DFT results

r2SCAN predicts that Li2LuN3Si (C2/m) has a D_calc of 5.57 g/cc, an energy above the lowest-energy combination of other phases of 180 meV per atom and a cohesive energy of 5.00 eV/atom.
r2SCAN+U predicts that Ni5O8 (P3121) has a largest local moment of 1.61 μ_B, a Js of 0.00 T and an energy gain of the FM state over the most stable alternative spin configuration of -15 meV per magnetic atom.